{"formula": "CdGaSbS", "sg": "R3m", "xc": "DFT-r2SCAN", "net spin moment [Bohr magnetons per atom]": 0.00}
{"formula": "Mg2CdTeSe2", "sg": "Cmc2_1", "xc": "HSEsol", "average volume per atom [Å3/atom]": 28.6}
{"formula": "CoSeO4·5H2O", "sg": "P-1", "xc": "r²SCAN+rVV10", "theoretical density [g/cm^3]": 2.64, "E_compound − E_competing phases [meV per atom]": 15, "E_coh [eV per atom]": 3.74, "measured": "density = 2.51 g/cm³ (triclinic, 298 K)"}
{"formula": "Cu2MoO5", "sg": "C2/m", "xc": "r²SCAN+U", "remark": "the magnetic order is undecided", "net spin moment [Bohr magnetons per atom]": 0.12}
{"formula": "As4S4", "sg": "C2/c", "xc": "DFT-HSE06", "calculated minimum direct energy gap [eV]": 2.52}
{"formula": "SrFe2Ge2", "sg": "C2/m", "xc": "DFT-r2SCAN", "theoretical density [g/cm^3]": 6.13, "E_coh [eV per atom]": 4.04, "electronic DOS g(EF) [per eV per atom]": 0.381}
{"formula": "NbRu2", "sg": "P6_3/mmc", "xc": "PBEsol+DMFT at 600 K with a fixed double counting", "magnetic-ion character at the poorer band edge in DMFT, set to 0 if gapless or if a wide band determines the gap [%]": 0.00}
{"formula": "BaRh2Si9", "sg": "C2/c", "xc": "DFT-r2SCAN", "shear modulus μ [GPa]": 79, "Young's modulus [GPa]": 194}